Simulation summary

We ran BLYP on a P(S) center in tetragonal PdS (substituted fraction x = 1/16) (remark: doubtful: it includes the strain energy of another functional's geometry) and found that its substitutional energy is 0.86 eV. We ran PBE on an I(S) center (site 3 of 5) in ordered Hf0.75Zr0.25S1.25Se0.75 in Pm, #6 (substituted fraction x = 1/10) (remark: doubtful: it includes the strain energy of another functional's geometry) and found that its substitutional energy is 0.85 eV. When a Pb(Ba) center (site 1 of 2) in Ba3HfTi2O9 in Pmm2, #25 (substituted fraction x = 1/6) is calculated with r²SCAN+rVV10, the substitutional energy is 4.50 eV. We ran r2SCAN on a Cd(Sb) center in rhombohedral Sb2Te3 (substituted fraction x = 1/14) (remark: doubtful: it includes the strain energy of another functional's geometry) and found that its substitutional energy is -0.40 eV. We ran MACE-MPA-0 (machine-learned potential) on a Si(As) center (site 1 of 2) in TiP-type ZrAs (substituted fraction x = 1/16) and found that its substitutional energy is 0.69 eV. We ran PBE+D3(BJ) on Ga substituting for Ta in WTaS2Se2 in P-6m2 (1 in 4) and found that its substitutional energy is 3.74 eV. When a Hf(Ta) center in ordered Ta0.5Nb0.5Co2 in F-43m, #216 (substituted fraction x = 1/4) is calculated with SCAN (remark: doubtful: it includes the strain energy of another functional's geometry), the substitutional energy is -0.50 eV. We ran PET-OMat-S (machine-learned potential) on a Ge(Sb) center in Al3As2Sb in Imm2, #44 (substituted fraction x = 1/5) and found that its substitutional energy is 0.69 eV. We ran RPBE on an Al(Mg) center in MgZn2O3 in P-3m1, #164 (biaxially strained by +3% in the (0001) plane ({111} in cubic notation), substituted fraction 1/4) (remark: doubtful: it includes the strain energy of another functional's geometry) and found that its substitutional energy is 1.07 eV. When a Ge(Si) center (site 3 of 4) in CoNi3Si4 in Pm, #6 (substituted fraction x = 1/16) is calculated with r2SCAN, the substitutional energy is 0.58 eV. We ran PBEsol on a Cu(Zn) center (4-fold site) in Co3Zn2O8 in P63mc, #186 (substituted fraction x = 1/4) and found that its substitutional energy is 2.08 eV. When an In(Pb) center in PbSn2SSe2 in P3m1, #156 (substituted fraction x = 1/4) is calculated with AM05 (remark: doubtful: it includes the strain energy of another functional's geometry), the substitutional energy is 0.36 eV. When B substituting for C in Nb5C2N3 in P-6m2 (1 in 8) is calculated with PBE (remark: doubtful: it includes the strain energy of another functional's geometry), the substitutional energy is 1.26 eV. When Ti substituting for Y in YRu3AlSi in P-6m2 (1 in 6) is calculated with PBEsol, the substitutional energy is 2.03 eV. When a Ge(P) center in B3N2P in P3m1, #156 (substituted fraction x = 1/4) is calculated with LDA (remark: doubtful: it includes the strain energy of another functional's geometry), the substitutional energy is 2.10 eV. We ran PBE on an O(N) center (3-fold site) in Sr6GaN5 in P63/mcm, #193 (substituted fraction x = 1/10) and found that its substitutional energy is -3.05 eV. We ran PBE on C substituting for N in Ga2NAs in R3m (1 in 7) (remark: doubtful: it includes the strain energy of another functional's geometry) and found that its substitutional energy is 0.95 eV. We ran PBEsol on a Bi(Hf) center in HfZr2S6 in P-3m1, #164 (substituted fraction x = 1/4) (remark: doubtful: it includes the strain energy of another functional's geometry) and found that its substitutional energy is 5.40 eV. We ran PBEsol on a Sn(Ga) center in Fe3Ga in P4/mmm, #123 (-0.75% (001) epitaxial strain, dopant fraction 1/8) and found that its substitutional energy is 0.87 eV. When a Bi(Te) center (site 1 of 3) in a sheet of ordered Sb2S1.5Te1.5 (substituted fraction x = 1/6) is calculated with r²SCAN+D4 (remark: doubtful: it includes the strain energy of another functional's geometry), the substitutional energy is 1.23 eV. We ran PET-OMat-S (machine-learned potential) on a Se(P) center in SrCuP in P63/mmc, #194 (substituted fraction x = 1/8) and found that its substitutional energy is -0.43 eV. When Ge substituting for As in In4As3P in P-43m (1 in 12) is calculated with LAK (remark: doubtful: it includes the strain energy of another functional's geometry), the substitutional energy is 1.63 eV. When Cr substituting for Ni (site 3 of 3) in Rb4Pd3Ni3S8 in C2 (1 in 6) is calculated with PBE, the substitutional energy is 0.02 eV. We ran PET-OMat-S (machine-learned potential) on a C(Ge) center in diamond-cubic Ge (substituted fraction x = 1/32) and found that its substitutional energy is 2.19 eV.